Mo5Mn6Si8 [Pnma, orthorhombic] | DFT-r2SCAN | shear modulus G: 112 GPa | modulus of elasticity in tension: 276 GPa
Nb3S2 [I4/mmm, tetragonal] | DFT-r2SCAN | shear modulus G: 49 GPa | modulus of elasticity in tension: 118 GPa
TaNi3Ir4 [I4/mmm] | DFT-r2SCAN | shear modulus G: 133 GPa | modulus of elasticity in tension: 344 GPa
SrCu2Ge2 [I4/mmm] | DFT-r2SCAN | shear modulus G: 48 GPa | modulus of elasticity in tension: 120 GPa
CoSn(BO3)2 [R-3] | r2SCAN+U | shear modulus G: 82 GPa | modulus of elasticity in tension: 213 GPa
Hf2Ta2VAlC4 [P63/mmc, hexagonal] | DFT-r2SCAN | shear modulus G: 160 GPa | modulus of elasticity in tension: 384 GPa
AgMg2GaS4 [Pmn21, orthorhombic] | r2SCAN+rVV10 | shear modulus G: 20 GPa | modulus of elasticity in tension: 54 GPa
w-AlN | r2SCAN+rVV10 | shear modulus G: 132 GPa | modulus of elasticity in tension: 328 GPa [expt.: shear modulus 131 GPa (ceramic, average over several tests, plate impact tests), Young's modulus 310 GPa (ceramic, 99.8% pure)]